First-principles data

RPBE//rev-vdW-DF2 gives star-C4 adsorbed on Ru(0001) (star-C4: three bare carbon atoms around a fourth) (remark: the same calculation in rev-vdW-DF2 missed its lab check) an E_form using CH4 gas and H2 gas as references of 7.36 eV.
r²SCAN+rVV10//rev-vdW-DF2 predicts that Ti(NH)I4 adsorbed on TiN(100) exposing both N and Ti atoms (remark: the same calculation in rev-vdW-DF2 missed its lab check) has an energy of formation from Ti(s), HI(g), NH3(g) and H2(g) of -9.01 eV.
HSE gives fluorine interstitial (F_i) in a-In-Ga-Zn-O with In:Ga:Zn = 3:2:1 (site occupied as fluoride at defect charge -1, F bound 1.91 Å from Ga and 2.49 Å from In, electron chemical potential at the CBM, ½F2 reference state) (remark: a learned potential made the glass; not checked against measurements; one site in one model) an E_form, charge state -1 of -3.32 eV.
RPBE//rev-vdW-DF2 gives TaH3(cyclo[CCHCHCHCH])Cp adsorbed on Si-terminated TaSi2(10-12) (remark: the same calculation in rev-vdW-DF2 missed its lab check) a formation energy relative to Ta(s), CH4(g) and H2(g) of 12.46 eV.
r²SCAN+rVV10//rev-vdW-DF2 predicts that SiH adsorbed on the Co(0001) surface (remark: the same calculation in rev-vdW-DF2 missed its lab check) has an E_form using SiH4 gas and H2 gas as references of -0.73 eV.
optB88-vdW//rev-vdW-DF2 predicts that CCHCH2CCCH2CHC adsorbed on the Rh(211) surface (remark: the same calculation in rev-vdW-DF2 missed its lab check) has an E_form using CH4 gas and H2 gas as references of 7.48 eV.
optB88-vdW//rev-vdW-DF2 predicts that NH2 on F-precovered Ir(111) (9.7 F/nm²) (1.03 nm² of surface per periodic cell) (remark: the same calculation in rev-vdW-DF2 missed its lab check on clean surfaces) has an E_form using NH3 gas and H2 gas as references of -1.05 eV and an adsorption energy difference from the bare surface (positive if weaker) of -0.58 eV.
optB88-vdW//rev-vdW-DF2 gives Co(C2H5)Cl adsorbed on CoAl(110) exposing both Al and Co atoms (remark: the same calculation in rev-vdW-DF2 missed its lab check; the program warned about an electronic state) an energy of formation from Co(s), CH4(g), HCl(g) and H2(g) of 0.58 eV.
optB88-vdW//rev-vdW-DF2 gives Ta(CH3CH(CH2)CH3)F4 adsorbed on Al-terminated Al3Ta(110) (remark: the same calculation in rev-vdW-DF2 missed its lab check) an energy of formation from Ta(s), CH4(g), HF(g) and H2(g) of -4.24 eV.
rev-vdW-DF2 predicts that atomic H adsorbed on Ni-terminated δ-Ni2Si(100) (axes b < a < c) (remark: this method missed its lab check) has a formation energy relative to H2(g) of -0.27 eV.
r²SCAN predicts that Ga on Hf's site near the interface of amorphous HfO2 on amorphous InGaZn4O7 (6.1 Å into the amorphous HfO2 from interface 1, at a site bonded to 7 O, Fermi level at the VBM of amorphous InGaZn4O7, against α-Ga and hcp Hf) (remark: one site in one model; includes a wider rearrangement of the stack; not checked against measurements) has an E_form(q = +1) of 6.25 eV.
rev-vdW-DF2 predicts that W(OH)Cl4 adsorbed on Si-terminated t-WSi2(112) (remark: this method missed its lab check; the surface itself rearranges; some starts fell apart, so it may be short-lived) has an energy of formation from W(s), HCl(g), H2O(g) and H2(g) of -3.72 eV.
r²SCAN+rVV10//rev-vdW-DF2 predicts that N(CH3)2 adsorbed on Si-terminated ZrSi2(021) (axes c < a < b) (remark: the same calculation in rev-vdW-DF2 missed its lab check) has a formation energy taking CH4(g), NH3(g) and H2(g) as reference states of 0.63 eV.
rev-vdW-DF2 predicts that CHCHC(CHC)CHC adsorbed on the Ni(111) surface (remark: this method missed its lab check) has an E_form using CH4 gas and H2 gas as references of 8.04 eV.
rev-vdW-DF2 predicts that CHC adsorbed on the Mo(111) surface (remark: this method missed its lab check) has an E_form using CH4 gas and H2 gas as references of 1.26 eV.
r²SCAN predicts that F on O's site in amorphous InGaZnO4 of low density (5.53 g/cm³) (at an O site originally bonded to Ga at 1.90 Å, In at 2.25 Å, In at 2.25 Å, In at 2.32 Å, Fermi level at the conduction band minimum, against ½F2 and ½O2) (remark: a learned potential made the glass; not checked against measurements; one site in one model) has an E_form, charge state +1 of -1.31 eV.